| compound | space group | system | theory | remark | CBM depth below vacuum [eV] |
|---|---|---|---|---|---|
| WSTe | - | sheet | r²SCAN | doubtful | 4.60 |
| YBi2SbS6 | Cm | sheet, 1 layer | vdW-DF-cx | doubtful | 4.94 |
| zinc-blende SiGe | - | (110) slab, 15.7 Å film, hydrogen-capped | GGA-PBEsol | - | 3.64 |
| ZrO2 | - | (010) film, about 10 Å thick, with Se for the outermost O | GGA-PBE | - | 4.58 |
| Sb2Se2Te | R3m | sheet, 1 layer | DFT-LDA | doubtful | 4.51 |
| Ga2TeSe | P3m1 | sheet, 1 layer | DFT-LDA | doubtful | 4.16 |
| Ag4SeTe | Pc | (010) slab, 8.7 Å film | GGA-PBEsol | - | 4.32 |
| cuprite-type Ag2O | - | (111) slab, 8.1 Å film | HSE | - | 4.23 |
| Bi2O2Se | I4/mmm | (101) slab, 11.2 Å film | GGA-PBE | - | 3.25 |
| InAlN2 | R3m | (11-20) surface, 5.0 Å film | LAK | - | 4.24 |
| wurtzite MgSe | - | (11-20) slab, 4.2 Å film | GGA-PBEsol | - | 3.33 |
| In2AlAs3 | Imm2 | (010) slab, 12.6 Å film | DFT-LDA | - | 4.33 |